With DFT-r2SCAN, we obtain for Ca3Au [Pnma] a first-neighbor distance r(Ca–Au) of 2.95 Å.